First-principles data

| crystal | space group | method | remark | result | observed |
|---|---|---|---|---|---|
| PrNi2Ge2 | I4/mmm | r²SCAN | - | energy given off on taking up solid Mg 0.17 eV per Mg atom; mass that the first step takes up as Mg 14.1 % | - |
| cubic BaMoO₃(111)/hexagonal MoSe₂(0001) contact | - | r²SCAN+rVV10 with HSE06 band edges | this method failed a lab check: a barrier's change between two metals on one substrate | electron barrier 0.344 eV; hole barrier 1.06 eV | - |
| fcc Rh(111)/trirutile MgTa₂O₆(101) contact | - | r²SCAN+rVV10 with HSE06 band edges | this method failed a lab check: a barrier's change between two metals on one substrate | electron barrier 1.06 eV; hole barrier 3.38 eV | - |
| Si0.75Ge0.25/Si0.875Ge0.09375Sn0.03125 on Si0.75Ge0.25(001) | - | HSE06 + SOC | - | electron barrier from the first layer into the second -0.0486 eV; hole barrier from the first layer into the second 0.0340 eV; calculated first layer's gap 1.02 eV; calculated second layer's gap 1.01 eV | - |
| Ti₂N(101) covered by Ca(111) | - | r²SCAN+rVV10 | - | work of separation 1.78 J/m²; work of adhesion (at most twice the metal's surface energy) 1.12 J/m²; contact angle 0 degrees; spacing 2.26 Å | - |
| tetragonal AlInAs₂(112) [zincblende (110)]/cubic ZnGa₂O₄(110) interface | - | r²SCAN+rVV10 | - | work of separation 1.36 J/m²; shortest distance across 1.80 Å; interface dipole -0.202 eV | - |
| γ′-Cu₃Al(100)/tetragonal HgCdTe₂(100) [zincblende (110)] contact | - | r²SCAN+rVV10 with HSE06 band edges | this method failed a lab check: a barrier's change between two metals on one substrate | electron barrier -0.414 eV; hole barrier 0.847 eV | - |
| fcc Rh(111)/trigonal CaMg₂Sb₂(0001) interface | - | r²SCAN+rVV10 | - | shortest distance across 2.61 Å; interface dipole 2.19 eV | - |
| hexagonal Mg(0001)/cubic Ba₃SnO(100) interface, lattice match 4 | - | r²SCAN+rVV10 | - | work of separation 0.993 J/m²; shortest distance across 3.57 Å; contact potential 1.28 eV | - |
| ThO₂(111) covered by Ni(111) | - | r²SCAN+rVV10 | this method failed a lab check: a work of adhesion's change between two substrates | work of separation 1.33 J/m²; work of adhesion (at most twice the metal's surface energy) 1.33 J/m²; contact angle 117 degrees | Ni on ThO2: work of adhesion 1.1 J/m² (1473 K, solid metal, equilibrium particle profile) |
| HfSi on InGaAs2(001) | - | r²SCAN | - | interface energy 0.660 J/m² | - |
| fcc Cu(111)/orthorhombic SiSe₂(100) contact, lattice match 4 | - | r²SCAN+rVV10 with HSE06 band edges | this method failed a lab check: a barrier's change between two metals on one substrate | electron barrier 0.517 eV; hole barrier 2.14 eV | - |
| Fm-3m Pt(100) on Pnma Sb2S3(100), fit 2 | - | r²SCAN+rVV10 | this method failed a lab check: work of separation | work of separation 2.00 J/m² | - |
| α-Al(110)/monoclinic Sb₂AsS₂(201̄) interface | - | r²SCAN+rVV10 | - | shortest distance across 2.55 Å; interface dipole 0.0302 eV | - |
| cubic Al₁₆Pd₇Sc₆ | Fm3̄m, no. 225 | r²SCAN | the magnetic order is undecided | magnetic moment 0.12 μB/atom | - |
| interface of Ge₀.₄₆₈₇₅Si₀.₅₃₁₂₅ with Ge₀.₂₅Si₀.₇₅ on Si₀.₂₅Ge₀.₇₅(001) | - | HSE06 + SOC | - | electron barrier from the first layer into the second -0.205 eV; hole barrier from the first layer into the second 0.102 eV; calculated first layer's gap 0.807 eV; calculated second layer's gap 0.704 eV | - |
| Fm-3m Al(100) on Pnma SrCaSn(101), fit 3 | - | r²SCAN+rVV10 with HSE06 band edges | this method failed a lab check: a barrier's change between two metals on one substrate | electron barrier 0.0616 eV; hole barrier 0.558 eV | - |
| bilayer ZrTe5 | - | r²SCAN+rVV10 | this method failed a lab check: work of separation | work of separation 0.256 J/m² | - |
| interface of GaAs with Al₀.₁₈₇₅Ga₀.₈₁₂₅As₀.₆₂₅P₀.₃₇₅ on GaAs(001) | - | HSE06 + SOC | - | electron barrier from the first layer into the second 0.297 eV; hole barrier from the first layer into the second 0.219 eV; calculated first layer's gap 1.30 eV; calculated second layer's gap 1.82 eV | - |
| rhombohedral La₄Ti₃O₁₂(0001)/TiO₂(101) (P4₂/mnm) interface, lattice match 2 | - | r²SCAN+rVV10 | - | work of separation 1.21 J/m²; shortest distance across 1.80 Å; interface dipole -2.02 eV | - |
| tetragonal V₃B₂(100)/tetragonal HgCdTe₂(001) [zincblende (100)] contact | - | r²SCAN+rVV10 with HSE06 band edges | this method failed a lab check: a barrier's change between two metals on one substrate | electron barrier -0.126 eV; hole barrier 0.558 eV | - |
| orthorhombic FeP₂(101)/tetragonal HfO₂(001) interface | - | r²SCAN+rVV10 | - | work of separation 1.19 J/m²; shortest distance across 1.72 Å; interface dipole 0.252 eV | - |
| orthorhombic AgCuS(110)/orthorhombic La₃TaO₇(100) interface, lattice match 3 | - | r²SCAN+rVV10 with HSE06 band edges | - | valence offset (film less substrate) 1.73 eV; conduction offset (film less substrate) -2.07 eV | - |
| trigonal Co₂AlSi₂(011̄1)/rhombohedral CaPtF₆(011̄2) interface | - | r²SCAN+rVV10 | this method failed a lab check: work of separation | work of separation 2.23 J/m² | - |